When CdHg5Nb3Ta18Ti3 [Cmm2] is calculated with r²SCAN, the density is 14.31 g/cm³, the energy above competing phases is 55 meV/atom and the states at Fermi level is 0.97 per eV per atom.
When Co6OsAl [P-6m2] is calculated with r²SCAN, the density is 10.51 g/cm³, the energy above competing phases is 192 meV/atom, the cohesive energy is 4.95 eV/atom and the states at Fermi level is 0.93 per eV per atom.
We ran r²SCAN+rVV10 on AsRh2Sn [P2_1/m] and found that its density is 9.82 g/cm³, its energy above competing phases is 33 meV/atom, its cohesive energy is 5.11 eV/atom and its states at Fermi level is 0.18 per eV per atom.
We ran GGA-PBEsol on FN2Pr4 [R-3m] and found that its density is 7.12 g/cm³, its energy above competing phases is 54 meV/atom and its states at Fermi level is 0.58 per eV per atom.
When Ge6Hf4Ir7 [Im-3m] is calculated with r²SCAN, the density is 15.31 g/cm³, the energy above competing phases is -33 meV/atom, the cohesive energy is 6.60 eV/atom and the states at Fermi level is 0.19 per eV per atom.
We ran SCAN on LaNO3SiSr [Pnma] and found that its density is 5.57 g/cm³.
We ran r²SCAN on Au2C2Ta3 [R-3m] and found that its density is 15.96 g/cm³, its energy above competing phases is 21 meV/atom, its cohesive energy is 7.01 eV/atom and its states at Fermi level is 0.34 per eV per atom.
We ran r²SCAN+U on HfO24W7 [P-1] and found that its density is 6.80 g/cm³ and its energy above competing phases is 83 meV/atom.
We ran r²SCAN on N29Ta18 [Cm] (NM calculation) and found that its density is 9.95 g/cm³, its cohesive energy is 7.24 eV/atom and its states at Fermi level is 0.105 per eV per atom.
We ran r²SCAN+rVV10 on CrUO6 [C2/m] and found that its density is 5.50 g/cm³ and its cohesive energy is 5.84 eV/atom.
When Ni17V12O48 [C2/m] is calculated with r²SCAN+U, the density is 4.77 g/cm³, the energy above competing phases is 26 meV/atom and the states at Fermi level is 0.10 per eV per atom.
We ran r²SCAN on Cs5O8TeV2Y [P6_3/mmc] and found that its density is 3.71 g/cm³ and its cohesive energy is 4.90 eV/atom.
When Al2Ba2La2O9Sr [I4/mmm] is calculated with r²SCAN, the density is 6.09 g/cm³ and the cohesive energy is 6.21 eV/atom.
We ran r²SCAN on AcRh [Pnma] and found that its density is 10.54 g/cm³, its energy above competing phases is 73 meV/atom, its cohesive energy is 5.15 eV/atom and its states at Fermi level is 0.34 per eV per atom.
When NaRhS2 [R-3m] is calculated with r²SCAN, the density is 4.47 g/cm³, the energy above competing phases is 10 meV/atom and the cohesive energy is 4.04 eV/atom.
When Al3La3O12Y2 [Ia-3d] is calculated with r²SCAN, the density is 5.27 g/cm³, the energy above competing phases is 47 meV/atom and the cohesive energy is 6.88 eV/atom.
In the lab, FSY (P63/mmc) shows a density of 3.97 g/cm³ (hexagonal β, X-ray density). When hexagonal FSY is calculated with r²SCAN, the density is 3.92 g/cm³, the energy above competing phases is 38 meV/atom and the cohesive energy is 5.95 eV/atom.
When Ge5Si [Cmc2_1] is calculated with r²SCAN, the density is 4.86 g/cm³, the energy above competing phases is 21 meV/atom and the cohesive energy is 3.99 eV/atom.
When Ca7GeSb16Zn16 [Cm] is calculated with HSE, the density is 5.44 g/cm³ and the energy above competing phases is 23 meV/atom.
When Ba2Nb7O8S2 [I4/mmm] is calculated with r²SCAN, the density is 6.36 g/cm³, the cohesive energy is 6.49 eV/atom and the states at Fermi level is 0.17 per eV per atom.
When Hf9N10 [C2/m] is calculated with r²SCAN, the density is 12.68 g/cm³, the energy above competing phases is 18 meV/atom, the cohesive energy is 7.43 eV/atom and the states at Fermi level is 0.23 per eV per atom.
In the lab, In2O3 (bcc, Ia-3) shows a density of 7.18 g/cm³. In the lab, In2O3 (cubic, Ia-3) shows a cohesive energy of 2152 kJ/mol (atomization energy at 0 K). When In2O3 [R-3m] is calculated with r²SCAN+rVV10, the density is 6.97 g/cm³, the energy above competing phases is 226 meV/atom and the cohesive energy is 4.45 eV/atom.
When Er3Pt [Pnma] is calculated with r²SCAN, the density is 10.95 g/cm³ and the states at Fermi level is 0.93 per eV per atom.
When CuNaO2 [C2/m] is calculated with GGA-PBEsol, the density is 4.26 g/cm³ and the energy above competing phases is -70 meV/atom.